LAK on r2SCAN geometries predicts that an O atom (bonded to 2 In and 1 Zn; to 3 In and 1 Zn without the defect; 3.07 Å from the defect) at an O vacancy (charge +2; the missing O was bonded to 1 In, 1 Ga and 1 Zn; nearest metals Zn at 2.2 Å, Ga at 3.0 Å, Zn at 3.4 Å, In at 3.4 Å and Zn at 3.4 Å) in underdense amorphous InGaZnO4 of density 5.24 g/cm³ (remark: such values missed their lab check; a learned potential made the glass; the structure isn't a minimum in HSE06; includes a lasting rearrangement of the glass) has a ¹⁷O NMR quadrupolar coupling parameter C_Q of 4.55 MHz.

r2SCAN ΔSCF on r2SCAN+rVV10 geometries predicts that a surface O atom (bonded to Si, and to Ta of the adsorbate; 0.1 Å above the adsorbate-free surface's top heavy atom) beside the adsorbed product of the step O-H* + Ta(NMe2)5 → O-Ta(NMe2)4* + HNMe2 on α-cristobalite SiO2(101) with 4.9 single silanols per nm² (coverage 0.61 per nm²) (remark: its lab check passed, but had no case like this; the product may have lower forms) has an O 1s BE (vs. E_vac of the adsorbate-free surface, one-point calibration to experiment) of 536.01 eV, a ΔE_B(O 1s) relative to the substrate line of -1.96 eV, an initial-state contribution to the substrate-referenced oxygen 1s binding-energy shift of -1.12 eV and a final-state relaxation term in BE(O 1s) − BE(substrate O 1s) of -0.84 eV.